First-principles data

[Boltzmann equation in the hybrid HSE06] CaFe2O4-type strontium yttrium oxide, temperature: 600: mean lattice thermal conductivity at 600 K by the Boltzmann equation in HSE06 = 2.14 W/(m K), lattice thermal conductivity in its worst direction at 600 K by the Boltzmann equation in HSE06 = 1.54 W/(m K), ratio of the best direction's lattice thermal conductivity to the worst's at 600 K by the Boltzmann equation in HSE06 = 2.11, mean width of the phonons, as a share of their frequency, at 600 K by the Boltzmann equation in HSE06 = 6.07 %, share of the lattice thermal conductivity that is tunnelling between modes at 600 K by the Boltzmann equation in HSE06 = 29.66 %
[Boltzmann equation in the hybrid HSE06] chromium(II) orthosilicate (Fddd, orthorhombic), temperature: 600 (remark: without scattering by spins): mean lattice thermal conductivity at 600 K by the Boltzmann equation in HSE06 = 6.79 W/(m K), lattice thermal conductivity in its worst direction at 600 K by the Boltzmann equation in HSE06 = 3.06 W/(m K), ratio of the best direction's lattice thermal conductivity to the worst's at 600 K by the Boltzmann equation in HSE06 = 3.44
[Boltzmann equation in the hybrid HSE06] Ti2CrO5 (P-1, triclinic), temperature: 600 (remark: without scattering by spins): mean lattice thermal conductivity at 600 K by the Boltzmann equation in HSE06 = 6.70 W/(m K), lattice thermal conductivity in its worst direction at 600 K by the Boltzmann equation in HSE06 = 6.10 W/(m K), ratio of the best direction's lattice thermal conductivity to the worst's at 600 K by the Boltzmann equation in HSE06 = 1.22